DFT results

DFT-r2SCAN gives L21 Pd2MnAl a shear modulus of 42 GPa and a Young's modulus of 115 GPa.

DFT-r2SCAN gives CaSnSe2 (space group R-3m, #166) a shear modulus of 31 GPa and a Young's modulus of 77 GPa.

DFT-PBEsol predicts that V5B6 (space group Cmmm, #65) has a shear modulus of 249 GPa and a Young's modulus of 582 GPa.

r2SCAN+rVV10 predicts that In4SbSe3 (space group I4/mmm, #139) has a shear modulus of 26 GPa and a Young's modulus of 69 GPa.

DFT-r2SCAN gives Li5Bi (space group R-3m, #166) a shear modulus of 17 GPa and a Young's modulus of 40 GPa.

DFT-r2SCAN gives TiTa3 (space group Fm-3m) a shear modulus of 43 GPa and a Young's modulus of 118 GPa.

r2SCAN+rVV10 gives Bi5S8 (space group F-43m, #216) a shear modulus of 7 GPa and a Young's modulus of 19 GPa.

DFT-r2SCAN predicts that Th2Fe2Ge2N (space group C2/m, #12) has a shear modulus of 63 GPa and a Young's modulus of 163 GPa.